Computed values

We ran HSE06 on the (110) surface of MnCo4Ga5 in P4/mmm (5.9 Å film) (remark: doubtful) and found that its spin polarisation near the Fermi level is 7.26 %. We ran PBEsol on B2 CoFe in Pm-3m and found that its spin polarisation near the Fermi level is -66.18 % and its largest spin moment on one atom is 2.692 μB. Measurements on it find an ordered moment of 2.9 μB (for Fe). We ran r²SCAN on rock-salt nickel oxide (remark: not the ground state; doubtful) and found that its spin polarisation near the Fermi level is 41.96 %. We ran r²SCAN on an iron-on-titanium substitution (6-fold site) in epsilon-titanium monoxide (on 1 of 18 sublattice sites) and found that its spin polarisation near the Fermi level is 12.60 %, its net spin moment of the cell is 4.692 μB and its largest spin moment on one atom is 3.419 μB. When a tetragonal VMoRu(100) slab in P4/nmm, #129 (d_slab = 4.5 Å) is calculated with PBEsol, the spin polarisation near the Fermi level is 24.50 % and the largest spin moment on one atom is 0.926 μB. When a manganese-on-vanadium substitution (site 2 of 2) in trigonal Ta3NbV2C6 in P3m1, #156 (on 1 of 8 sublattice sites) is calculated with r²SCAN (remark: doubtful), the spin polarisation near the Fermi level is 8.07 %, the net spin moment of the cell is 5.596 μB and the largest spin moment on one atom is 2.882 μB. We ran r2SCAN+rVV10 on the (11-20) surface of Co2AgAl in P-6m2 (4.0 Å film) (remark: doubtful) and found that its spin polarisation near the Fermi level is -10.78 %. When a tetragonal FePt2Ni(100) slab in I-4m2, #119 (d_slab = 3.7 Å) is calculated with LDA (remark: doubtful), the spin polarisation near the Fermi level is -47.51 %. We ran HISS on MgCe in Pm-3m (remark: doubtful) and found that its spin polarisation near the Fermi level is 74.40 % and its largest spin moment on one atom is 0.400 μB. Experiment gives it an ordered moment of 1.85 μB (CsCl type, for Ce, 4.2 K). When an orthorhombic VSnS4(110) slab in Imma, #74 (d_slab = 9.8 Å) is calculated with PBEsol (remark: doubtful), the spin polarisation near the Fermi level is 59.33 %. We ran HSE12 on a tetragonal YMn2Si2(100) slab in I4/mmm, #139 (d_slab = 3.8 Å) (remark: doubtful) and found that its spin polarisation near the Fermi level is -42.45 %. We ran r²SCAN on a rhenium-on-gallium substitution in Heusler Co2MnGa in Fm-3m, #225 (Re doping level: 12.5%) (remark: doubtful: the average over energy may be far from the value at the Fermi level itself, and can even change the other way) and found that its spin polarisation near the Fermi level is 18.60 %.